{"formula": "In8Al4P6SbAs5", "sg": "Cm, monoclinic", "xc": "r²SCAN", "hole effective mass (harmonic mean over directions) [m0]": 0.212, "alloy formation enthalpy from the P3m1 parent compounds In4Al2P3As3 and In4Al2P3Sb3 [meV/atom]": 5.525}
{"formula": "TaNbCo4", "sg": "Cmc2_1, orthorhombic", "xc": "r²SCAN", "remark": "doubtful", "total magnetic moment per atom [μ_B/atom]": 1.21}
{"formula": "W2AgCuAl8", "sg": "P312", "case": "neutral W vacancy (next to 3 Ag and 9 Al), 36-atom cell, from the pure elements", "xc": "r²SCAN+SOC", "remark": "doubtful: it includes the strain energy of another functional's geometry", "E_form [eV]": 0.27}
{"formula": "NiFe", "case": "slab cut parallel to the (110) plane, about 10 Å thick ({110} on the underlying cubic axes)", "xc": "HSE12s", "E_vac − E_F [eV]": 3.90}